Calculated properties

Task: estimate the r2SCAN+rVV10 result for ordered NiGe0.5Si0.5 (P2_1/m, No. 11).
Answer: V/N 12.5 Å³ per atom

Q: What does MACE-MPA-0 (machine-learned potential) give for BaSrZr2O6 (P4/mmm, No. 123)?
A: The V/N is 15.1 Å³ per atom.

Task: estimate the MACE-MPA-0 (machine-learned potential) result for SrPbSn2O6 (I4mm, No. 107) (remark: without LO-TO splitting).
Answer: ω_max(Γ) 707 cm-1

Q: What does GGA-PBE give for WGeSi (Cmcm, No. 63) (under uniaxial strain of +0.8% in the [100] direction) (remark: doubtful)?
A: The density of states within about 0.2 eV of the Fermi energy is 0.142 states/eV per atom.